Simulation summary

* Ta-W compound TaW (Cmmm, No. 65), (100) face, 9.6 Å film: PW91 calculated electronic band gap 0.00 eV
* MoSnSi (P3212), In substituting for Sn, 1 in 9: r²SCAN calculated largest energy gap near the Fermi level 0.256 eV, calculated occupied-unoccupied gap 0.000 eV